First-principles data

DFT (r2SCAN) predicts that La at the Zr position complexed with F at the O position in baddeleyite (ZrO2) (charge 0, on the O site with 3 Zr at 2.05 to 2.16 Å, atom: O with 2 Zr at 1.99 to 2.11 Å and 1 La at 2.25 Å, 2.3 Å from the defect) has a ground-state q_Bader(O) of -1.29 e and a defect-induced change in the Bader charge on oxygen of 0.01 e. PBEsol ΔSCF on r2SCAN+rVV10 geometries gives a C atom (in C6H18HfN3; bonded to 3 H and N; C-N 1.45 Å) of reacted HfCp(NMe2)3 (split into C6H18HfN3 (on Si and Ti) and C5H5 (on Ti)) on bare C54-TiSi2(001) (coverage 0.64 per nm²) (remark: its lab check passed, but had no case like this; the thin slab distorts; the surface is metastable, as it has a lower form; other products may be lower; the hole is probably overscreened in this small cell; a charge-transfer final state, so the main line may lie higher) a binding energy of the C 1s photoemission line (zero at the Fermi level, calibrated using one measured line) of 286.24 eV. DFT (r2SCAN) predicts that an O atom (bonded to 1 Ga and 3 Zn; 3.20 Å from the defect) at an O vacancy (charge 0; the missing O was bonded to 1 Ga and 3 Zn; nearest metals Ga at 1.4 Å, Zn at 1.6 Å, Zn at 2.2 Å, Zn at 2.3 Å and Zn at 3.2 Å) in amorphous ternary oxide containing gallium and zinc in a mole ratio of 1 to 2 (remark: not checked against measurements; a learned potential made the glass; with the core hole its sign may differ) has an initial-state oxygen 1s core-electron binding energy minus its mean value in the film without defects of 0.27 eV and a change in the atom's initial-state O 1s binding energy on introducing the defect of 0.06 eV. DD-r2SCAN + one-dimensional multiphonon theory with HSE06 coupling gives As on Ga's site in β-Ga2O3 [C2/m] (on the Ga site with 6 O neighbours at a mean 2.00 Å, net spin 1 μB at charge +1 and 0 μB at charge 0, in a metastable form at charge +1) (remark: one charge is never the lowest (negative U); such values missed their lab check badly, and real capture can be far faster) a direct multiphonon electron capture cross-section at 300 K, charge state +1 of 4.1e-14 cm². DFT (r2SCAN) gives an In atom (bonded to 6 O; 2.88 Å from the defect) at an O vacancy (charge +2; the missing O was bonded to 4 In; nearest metals In at 2.0 Å, In at 2.5 Å, In at 2.9 Å, In at 3.0 Å and Zn at 3.2 Å) in amorphous In-Zn oxide (In:Zn = 5:1) (remark: such values missed their lab check, which had only other elements; a learned potential made the glass; includes a lasting rearrangement of the glass) a C_Q(¹¹⁵In) of 119 MHz and an EFG asymmetry parameter η of 0.37. r2SCAN+rVV10//rev-vdW-DF2 gives the reaction Si3H8* → SiH3SiH2* + SiH3* on Ni/Si-terminated NiSi(111) precovered with 1.9 Me-amd per nm² (1.54 nm² cell, Me-amd: N,N'-dimethylacetamidinate) (remark: the same calculation in rev-vdW-DF2 missed its lab check on clean surfaces' barriers; the layer rearranges into a higher form than its reference, and a lower one may exist; the search may have missed a lower arrangement of the layer; the barrier may be far too high, as the top wasn't joined to the reactant; no saddle, as the path falls straight to the products) a height of the proposed path's energy maximum above the individually adsorbed products of 1.84 eV and an E_max(proposed path) − E(gas-phase reactant) of 0.17 eV. hybrid DFT (HSE06) gives a C dangling bond (backed by three Si) with added SH near the interface of Al2O3 on 4H-SiC(0001) (at a depth of 1.1 Å in 4H-SiC, measured from interface 2 between its C face (000-1) and Al2O3) (remark: one site in one model; the glass itself may hold the carrier; a lower structure may be missing; the passivant also bonds to other atoms; the passivant doesn't stay bonded at the defect; the defect moves or rebonds away from this site; a nearby site is lower; a lower state of another sort isn't counted; its depth differs with its charge; this method missed its lab check) a defect level (0/-1) above EV of 4H-SiC of 2.32 eV. LAK on r2SCAN geometries predicts that an O atom (bonded to 2 In and 2 Ga at 1.93 to 2.20 Å) in amorphous ternary oxide containing indium and gallium in a mole ratio of 1 to 1 (non-defective cell, melt-quench realization 6) (remark: such values missed their lab check; a learned potential made the glass) has a ¹⁷O C_Q of -2.31 MHz. r2SCAN+rVV10//rev-vdW-DF2 predicts that the elementary step CH3O* + * → HCHO* + H* on Mo5Si3(110) with Si termination (remark: not checked against measurements) has an energy change of the surface reaction, each species adsorbed on its own of -0.07 eV. HSE06-D3//r2SCAN+rVV10 predicts that SiH3(NiPr2) adsorbed on bare Cu2O(111) (coverage 0.81 per nm², intact) (remark: not checked against measurements; at best metastable, as a reacted form is lower in r2SCAN+rVV10) has an adsorption energy, defined as E(adsorbate/surface) − E(surface) − E(free adsorbate) of -1.58 eV. TASK on r2SCAN geometries predicts that InP (F-43m) at 6.25% Ca occupancy of the In site (1.2×10²¹ Ca atoms per cm³) (without spin-orbit coupling, r2SCAN+rVV10 cell size and shape kept as before doping, periodically spaced neutral dopants) (remark: not checked against measurements) has a calculated intrinsic band gap of the host material of 1.814 eV. ωB97X-D3(BJ) gives the gas-phase ligand exchange Sc(N(CH3)2)3 + AlCl3 → Sc(N(CH3)2)2Cl + Al(N(CH3)2)Cl2 a length of the newly formed Sc–Cl bond in the first product of 2.35 Å, a MBO of the newly formed Sc–Cl bond in product 1 of 0.95, a net atomic charge of Sc in the first product by Hirshfeld partitioning of 0.68 e, an Al-N bond length in the second product (bond formed by the reaction) of 1.75 Å, a MBO(Al–N) for the new bond in the second product of 1.25 and a net charge on Al in the second product from Hirshfeld population analysis of 0.55 e.